Simulation summary

r2SCAN predicts that a (100)-oriented surface of CrNbO4 (I-4m2, #119) (5.8 Å slab) has a work function φ of 4.75 eV. PBE gives a film with its surfaces parallel to the (11-20) planes of NiTe (roughly 8 Å in thickness, outermost Te sites occupied by S) a near-Fermi-level density of states (DOS, window half-width ≈ 0.2 eV) of 0.685 states/eV per atom. WC predicts that Sn3SiGe4 (P-43m) (remark: doubtful: it includes the strain energy of another functional's geometry) has an excess enthalpy over a mechanical mixture of F-43m SiGe and F-43m SnGe of 32.91 meV atom⁻¹. r2SCAN predicts that W3Ge2Si4 (C2/m, #12) (remark: doubtful) has a near-Fermi-level density of states (DOS, window half-width ≈ 0.2 eV) of 0.092 states/eV per atom. HSE06 predicts that O(N) (next to 3 Hf and 3 Nb) in HfNbCrN3 (P3m1, #156) (1 in every 12 substituted) (remark: doubtful: the cells may differ in a second way, such as a distortion that only some of them made, so their differences needn't come from the stated change) has a M_tot per cell of 9.371 Bohr magnetons and a maximum local spin moment of 2.386 Bohr magnetons. PBEsol predicts that the (001) surface of anatase HfO2 (I41/amd) (13.2 Å film) has an electron affinity of 2.50 eV. Experiment gives HfO2 (phase not stated) an electron affinity of 2.7 eV. PET-OMAD-S (machine-learned potential) gives a neutral Pt-on-Ir antisite in IrPtSi2 (P21/m) (32-atom cell, from the pure elements) an E_form of 0.00 eV. PBE predicts that neutral Va(P) in SrCuP (P6_3/mmc, #194) (periodic cell with 24 atoms) has a near-Fermi-level density of states (DOS, window half-width ≈ 0.4 eV) of 0.250 states/eV per atom. PBE gives ordered Ga1.5Al0.5O3 (R3, #146) a volume per atom of 9.7 Å^3/atom. RPBE gives Hf2TiVSi8 (Cm, #8) a calculated band gap E_g of 0.00 eV. PBEsol gives a (111)-oriented surface of cubic Cs2SnBr6 (18.7 Å slab) an electron affinity of 4.81 eV. HSE06@PBE predicts that ordered GeSb2Se1.5Te2.5 (Cm, #8) has a calculated band gap E_g of 0.54 eV.